Simulation summary

With r2SCAN meta-GGA, we obtain for rhombohedral Be2C3Ti2 (R-3m) a net moment of 0.00 μB/atom.
With r2SCAN+rVV10, we obtain for rhombohedral PbSnSr2Te4 (R-3m) a density of 5.94 g/cm³, an energy above competing phases of 44 meV/atom and a cohesive energy of 3.73 eV/atom.